First-principles data

## rearranged form of amorphous SiO2 with F, one impact of a neutral 50 eV Ar atom, incident at 30° from the normal, on a line that passes 1.24 Å from O 2.6 Å below the top and 1.90 Å from Si 4.0 Å below the top, slab at 0 K, depths below the host's highest atom, negative above it
r2SCAN molecular dynamics results
remark: the slab is thin for this impact; one trajectory, not a mean; a learned potential made the glass
depth of the projectile at t = 26.2 fs: 1.65 angstrom
depth of the projectile at t = 29.8 fs: 2.09 angstrom
depth of the projectile at t = 45 fs: 3.82 angstrom
depth of the projectile at t = 65.4 fs: 5.97 angstrom
depth of the projectile at t = 94.7 fs: 8.88 angstrom
depth of the projectile at t = 117.7 fs: 11.26 angstrom

## (100)-oriented silicon with 10.2 × 10¹⁴ chlorine atoms/cm² added to its bare p(2×2) asymmetric-dimer surface, one impact of a neutral 35 eV Ar atom, normally incident, offset 0.1 Å from the centre of the widest interatomic gap at the top, straight-line path 0.29 Å from the Cl 1.1 Å below the top and 0.60 Å from the Si 3.0 Å below the top, T$_s$ = 0 K, depth positive into the host from its highest atom, negative above
r2SCAN molecular dynamics results
remark: one trajectory, not a mean
depth of the projectile at t = 45.7 fs: 0.17 angstrom
depth of the projectile at t = 68.7 fs: 0.16 angstrom
depth of the projectile at t = 104.6 fs: -0.11 angstrom
depth of the projectile at t = 142.7 fs: -0.54 angstrom
depth of the projectile at t = 220.7 fs: -1.54 angstrom
depth of the projectile at t = 259.5 fs: -2.06 angstrom

## β-Si$_3$N$_4$(0001), bare and reconstructed, one impact of a neutral 25 eV H atom, perpendicular incidence, aimed at a spot 0.1 Å from the uppermost Si, trajectory missing an Si 0.6 Å below the top by 0.10 Å and an N at the top by 1.66 Å, substrate temperature 0 K, depths below the highest host atom, negative above it
r2SCAN molecular dynamics results
remark: the pseudopotentials make the closest collision's repulsion too low; one trajectory, not a mean
depth of the projectile at t = 5.7 fs: -0.76 angstrom
depth of the projectile at t = 6.6 fs: -1.33 angstrom
depth of the projectile at t = 7.6 fs: -1.91 angstrom
depth of the projectile at t = 8.6 fs: -2.49 angstrom

## bare monoclinic HfO$_2$($\bar{1}$11) slab, one impact of a neutral 50 eV Ar atom, incidence at 30° to the normal, projectile path 1.97 Å from O 1.0 Å under the surface top and 0.48 Å from Hf 1.5 Å under the surface top, 0 K slab, depths from the highest atom of the host, negative above it
r2SCAN molecular dynamics results
remark: one trajectory, not a mean
depth of the projectile at t = 0.8 fs: -3.20 angstrom
depth of the projectile at t = 5 fs: -2.64 angstrom
depth of the projectile at t = 9.2 fs: -2.08 angstrom
depth of the projectile at t = 13.4 fs: -1.51 angstrom
depth of the projectile at t = 17.6 fs: -0.96 angstrom
depth of the projectile at t = 21.9 fs: -0.40 angstrom